First-principles data

- Mg2Mn3O8 (C2/m, No. 12): HSE06 computed least direct gap 3.85 eV
- SrPt3O6 (Cmmm, No. 65): HSE06 computed least direct gap 0.95 eV
- ordered Sb2Te1.5Se1.5 (Cm, No. 8): HSE06 computed least direct gap 0.21 eV, computed band gap with spin-orbit coupling 0.09 eV [measured: Sb2Te1.5Se1.5 (alloy): optical gap 0.09 eV (optical properties)]
- TiGe2O6 (P42/mnm, No. 136): HSEsol computed least direct gap 3.27 eV, computed band gap with spin-orbit coupling 3.27 eV, density 5.65 g/cm³, energy above competing phases 38 meV/atom
- Sr3SbAs2 (P-62m): HSE06 computed least direct gap 1.29 eV, computed band gap with spin-orbit coupling 0.21 eV
- Na2Sn(SO4)2 (R-3m): HSE06 computed least direct gap 5.44 eV, computed band gap with spin-orbit coupling 5.12 eV
- Mg2CdO3 (P-3m1, No. 164): HSE06 computed least direct gap 3.81 eV, computed band gap with spin-orbit coupling 3.64 eV
- Gd2Ti2O7 (gadolinium titanate) (Fd-3m, No. 227): HSE06 computed least direct gap 4.49 eV [measured: band gap 3.5 eV (cubic pyrochlore)]